DFT results

## Sr2LaNi4Ga2 (C2/m)
r²SCAN results
unscreened free-electron (Drude) plasma energy: 3.32 eV
lowest bare plasma energy over all polarisations: 2.21 eV
lowest-energy plasmon: 11.59 eV
localized surface plasmon resonance quality factor −ε1/ε2 at 633 nm: 0.22
solar absorptivity of the opaque material: 41 %
visible light transmittance of a 10 nm film: 32 %

## lecontite (NH4NaSO4·2H2O)
r2SCAN+rVV10 results
mean Bader charge on sodium atoms: 0.90 e
mean Bader charge on nitrogen atoms: -1.20 e
mean Bader charge on hydrogen atoms: 0.57 e
mean Bader charge on sulfur atoms: 4.07 e
mean Bader charge on oxygen atoms: -1.38 e

## As4CaSr2U (P2/m)
r2SCAN+rVV10 results
ρλ along the worst axis: 257 ×10⁻¹⁶ Ω m²

## GdNiO3 (Pnma)
r2SCAN+U results
density ρ: 8.08 g/cm³

## CLi2O7PSb (P21/m)
r²SCAN results
Sb quadrupolar coupling magnitude: 371 MHz
highest NQR transition frequency for Sb: 111 MHz
zz component of the C electric-field-gradient tensor in its principal axis system: 2.96 ×10²¹ V/m²
asymmetry parameter η of the C EFG tensor: 0.54
zz component of the P electric-field-gradient tensor in its principal axis system: -2.91 ×10²¹ V/m²
asymmetry parameter η of the P EFG tensor: 0.13

## BLa6N3O6 (Cmcm)
r²SCAN results
average QTAIM atomic volume of La: 18.8 Å3
average QTAIM atomic volume of B: 2.2 Å3
average QTAIM atomic volume of O: 15.0 Å3
average QTAIM atomic volume of N: 15.5 Å3

## Br5FTl6 (C2/m)
HSE06 results
calculated min. direct gap: 2.45 eV
calculated E_gap with SO coupling: 2.22 eV
calculated smallest direct gap including spin–orbit coupling (SOC): 2.25 eV

## Cu3S8Ta2Tl3 (C2)
r2SCAN+rVV10 results
energy above hull (E_hull): 0.0 meV/atom
E_coh: 4.55 eV/atom
density ρ: 6.19 g/cm³
DFT+SOC formation energy: -0.725 eV/atom

## YRu2RhB (P4/mmm)
r²SCAN results
calculated electronic band gap: 0.0 eV

## Ba2Zn2Ga3 (C2/m)
r²SCAN results
modulus of elasticity in shear: 19.1 GPa
tensile modulus: 48.8 GPa
Poisson's ratio ν: 0.28
density ρ: 5.44 g/cm³
bulk modulus: 36.0 GPa
elastic anisotropy index Aᵁ: 1.1

## In2LaY2 (P-1)
r²SCAN results
per-atom electron population of the occupied La(5d) states: 2.2
barycentre of the filled part of the La 5d band referenced to the Fermi energy: -1.43 eV
per-atom electron population of the occupied La(4f) states: 0.1
barycentre of the filled part of the La 4f band referenced to the Fermi energy: -0.96 eV
per-atom electron population of the occupied Y(4d) states: 2.0
barycentre of the filled part of the Y 4d band referenced to the Fermi energy: -1.29 eV

## Ir3ScZr2 (P4/mmm)
r²SCAN results
Im ε_inter at ħω = 0.5 eV: 36
Im ε_inter at ħω = 0.75 eV: 27
Im ε_inter at ħω = 1 eV: 23
Im ε_inter at ħω = 1.25 eV: 19
Im ε_inter at ħω = 1.5 eV: 19
Im ε_inter at ħω = 2 eV: 12